{"formula": "Fe2SbO", "sg": "Imma", "xc": "PBEsol", "density ρ [g/cm^3]": 6.766, "mean NN distance [angstrom]": 2.122, "lattice parameter along the a axis [angstrom]": 4.605, "b [angstrom]": 4.606, "unit cell dimension c [angstrom]": 11.55, "mean Sb-site bond distance (CN = 20) [angstrom]": 3.309}
{"formula": "W2Mo2S5Te3", "sg": "P3m1", "xc": "r2SCAN+D3(BJ)", "average volume per atom [Å³/atom]": 20}
{"formula": "Au2CuGe4", "sg": "R-3m", "xc": "r²SCAN", "density of electronic states g(E) within roughly 0.2 eV on either side of the Fermi level [states/eV per atom]": 0.378}
{"formula": "Cu6Si2O7", "sg": "C2/m", "xc": "HSE06", "average electron effective mass [m₀]": 0.81}